- amorphous SiO2 with 4.1 OH per nm², reaction O-[C4H12NSi]* + MoO2Cl2 → O-MoOCl2(O[C4H12NSi])* at a full inhibitor layer of bis(dimethylamino)dimethylsilane (bound by SiMe2(NMe2)2 + H* → SiC4H12N* + C2H7N; 2.1 per nm²), less one molecule per cell,, 1.45 nm² cell, gas at 10 Pa: transition-state theory on optB88-vdW//r2SCAN+rVV10 (remark: not checked against measurements; from a constrained structure, not a true saddle; one patch of a glass that a learned potential made; the product can fall back, so it assumes a further step that takes 1 s; the reference layer relaxed to a lower form; the slab has a lower form; with estimated vibrations) log10 of the site-normalized net reaction rate in s⁻¹ at 250 °C, with competing channels neglected -9.6, log10 of the site-normalized net reaction rate in s⁻¹ at 400 °C, with competing channels neglected -10.4, log10 of the site-normalized net reaction rate in s⁻¹ at 550 °C, with competing channels neglected -11.1